Simulation summary

[rev-vdW-DF2] adsorbed O atom on the bare (100) surface of copper, coverage 0.99 per nm²: shortest O(adsorbate)-Cu(surface) bond length = 1.99 Å